Calculated properties

When Si2H6 adsorbed on Co/Si-terminated CoSi(100) is calculated with optB88-vdW//rev-vdW-DF2 (remark: the same calculation in rev-vdW-DF2 missed its lab check on binding energies; some starts fell apart, so it may be short-lived), the harmonic Gibbs free energy of adsorption at 10 Pa and 200 °C is -0.79 eV, the harmonic Gibbs free energy of adsorption at 10 Pa and 300 °C is -0.53 eV and the harmonic Gibbs free energy of adsorption at 10 Pa and 400 °C is -0.28 eV.

We ran ωB97X-D3(BJ) on gaseous Rh(O)H2 (name: dihydridooxorhodium) and found that its harmonic normal-mode frequency no. 1 of 6 counted from the lowest is 462 cm^-1, its harmonic normal-mode frequency no. 2 of 6 counted from the lowest is 568 cm^-1, its harmonic normal-mode frequency no. 3 of 6 counted from the lowest is 719 cm^-1, its harmonic normal-mode frequency no. 4 of 6 counted from the lowest is 922 cm^-1, its harmonic normal-mode frequency no. 5 of 6 counted from the lowest is 2196 cm^-1 and its harmonic normal-mode frequency no. 6 of 6 counted from the lowest is 2239 cm^-1.

We ran ωB97M-V//PBE0-D3(BJ) on gaseous Mo(EtCp)(CO)2(NO) and found that its ground-state spin multiplicity (2S+1) is 1.

We ran DFT-HSE06 on interstitial hydrogen near the interface between amorphous SiO2 and the underlying amorphous InGaZnO4 (1.5 Å from interface 1 on the amorphous SiO2 side, bonded to 1 O when charged +1 and to 1 In + 1 Zn when charged -1, E_F at the valence-band top of amorphous InGaZnO4, relative to molecular H2) (remark: one site in one model; not checked against measurements) and found that its E^f (q = +1) is -3.99 eV.

We ran PBEsol on HSE06 geometries on O-site C (C_{O}) in tetragonal rutile stannic oxide (charge -1, spin 1/2, about C2v symmetry, nucleus: Sn with 5 O at 2.06 to 2.12 Å and 1 C at 2.08 Å, 2.08 Å from the atom with the most spin, mean of 3 alike) (remark: the isotropic part lacks core polarization) and found that its a_iso(¹¹⁹Sn) is 628 MHz and its ¹¹⁹Sn dipolar hyperfine coupling T (A∥ = a_iso + 2T) is -12.0 MHz.

We ran RPBE//rev-vdW-DF2 on Ta(HF)NF adsorbed on the N termination of epsilon-TaN(10-11) (remark: the same calculation in rev-vdW-DF2 missed its lab check) and found that its formation energy relative to Ta(s), HF(g), NH3(g) and H2(g) is -2.75 eV.

We ran DFT-r2SCAN on a Zn substitutional on B in BN [F-43m, no. 216] (lowest-energy structure taken separately for each charge) (remark: not checked against measurements) and found that its lowest principal elastic dipole moment at charge 0 (positive sign: defect expands the lattice) is 17.9 eV, its intermediate eigenvalue of the elastic dipole tensor in charge state 0 (positive for lattice expansion) is 25.8 eV and its largest eigenvalue of the defect force-dipole tensor at charge 0 (positive when the defect expands the lattice) is 25.8 eV.

When Pt5SnP [P4/mmm, No. 123] (r2SCAN-relaxed structure) is calculated with HSE06 + Boltzmann transport with a constant mean free path (remark: the same calculation in r2SCAN missed its lab check; the lattice has imaginary phonons at 295 K in one or more functionals; a component's sign depends on the scattering that is assumed), the normal Hall coefficient at 295 K (low field along a, negative for n-type conduction) is -1.28 ×10⁻¹⁰ m³/C, the ordinary weak-field Hall coefficient at 295 K with the field along the c axis (negative for electron-like carriers) is -4.43 ×10⁻¹⁰ m³/C and the direction-averaged ordinary low-field Hall coefficient R_H at 295 K (negative for electrons) is -2.33 ×10⁻¹⁰ m³/C.